strontium bromapatite (Sr₅(PO₄)₃Br) by r2SCAN shifted to the HSE06 gap => onset of direct absorption at 1 per μm 7.07 eV, computed onset above band gap 0.36 eV, onset of direct absorption at 10 per μm 7.73 eV, direct absorption at 589 nm 0.00 per μm, efficiency of an ideal solar cell 0.5 μm thick by direct absorption 0.0 %
MnF2 in P42/nmc by r2SCAN+U shifted to the HSE06 gap => onset of direct absorption at 1 per μm 6.26 eV, computed onset above band gap 1.03 eV, onset of direct absorption at 10 per μm 7.26 eV, direct absorption at 589 nm 0.00 per μm, efficiency of an ideal solar cell 0.5 μm thick by direct absorption 0.0 %
ordered Cs₀.₅Li₀.₅PbCl₃ in P1 by r2SCAN+rVV10 shifted to the HSE06 gap => onset of direct absorption at 1 per μm 3.94 eV, computed onset above band gap 0.20 eV, onset of direct absorption at 10 per μm 4.21 eV, direct absorption at 589 nm 0.00 per μm, efficiency of an ideal solar cell 0.5 μm thick by direct absorption 0.0 %
Ca2(O2)F2 in C2/m by r2SCAN shifted to the HSE06 gap => onset of direct absorption at 1 per μm 6.35 eV, computed onset above band gap 0.55 eV, onset of direct absorption at 10 per μm 8.27 eV, direct absorption at 589 nm 0.00 per μm, efficiency of an ideal solar cell 0.5 μm thick by direct absorption 0.0 %